Simulation summary

formula, symmetry, system, functional, result
NdNi2Sb2, Pnma, spin-restricted, r2SCAN meta-GGA, V/N 20 Å³/atom
HS–Si(O)–S–Si–H dimers, -, -, DFT (PBE), destabilisation due to strain and steric congestion 0.96 eV per dimer; electron removal energy 4.91 eV
HgKS3Sb, C2/c, -, HSE06 hybrid DFT, computed minimum direct band gap 2.80 eV
Ta3W4YZr2, P4/mmm, (001) surface plane, r2SCAN meta-GGA, specific surface energy 1.2 J m⁻²
PPtSr, P2_1/c, -, r2SCAN meta-GGA, V/N 23 Å³/atom
Mo5GeB2, I4/mcm, (001) surface, r2SCAN+rVV10, specific surface energy 2.8 J m⁻²
Hg2Br2ClF, Cm, (001) surface, "HSE06, with the vacuum from r2SCAN+rVV10", ionization energy (HSE06) 7.80 eV; depth of the HSE06 conduction band minimum below the vacuum level 4.75 eV
AuN4Zr6, I4/mmm, -, r2SCAN meta-GGA, formation energy per atom -1.6 eV per atom
B2MoP4, R3m, -, HSE06 with spin-orbit coupling, offset of the lowest direct bandgap above the fundamental bandgap (HSE06 hybrid functional with spin–orbit interaction) 0.20 eV; HSE06 energy gap without minus with spin-orbit interaction 0.11 eV
BaPPt, P2_13, -, r2SCAN meta-GGA, formation energy per atom -1.3 eV per atom
strained Al18Ga30N48:Ge with ε = +2%, -, -, "VASP (PBEsol, Makov-Payne)", depth of the thermodynamic transition level ε(+/−) -0.835 eV; photoionization energy -0.0750 eV
potassium pentafluorotellurate (KTeF5), P4/nmm, -, HSE06 hybrid DFT, computed minimum direct band gap 6.66 eV; computed SOC-corrected band gap 6.55 eV